Simulation summary

- clean cubic TaN(100) in a distorted geometry, Ta atom (bonded to 5 Cl, and to N and 2 Ta of the surface) of intact adsorbed TaCl5, surface coverage 0.65 nm⁻²: r2SCAN+rVV10 (remark: the thin slab distorts; the surface is metastable, as it has a lower form) minimum Ta–Cl bond length 2.41 Å, d_max(Ta–Cl) 2.51 Å, Ta–N bond length to the surface 2.22 Å, distance from Ta to the surface Ta atom it is bonded to 2.83 Å, height h above the top non-H atom of the adsorbate-free slab 1.6 Å